trigonal AgLi2IrH6 (P-3m1) was studied in SevenNet-0 (machine-learned potential), where its lowest optical phonon frequency at Γ (imaginary shown as negative) equals 44.59 1/cm.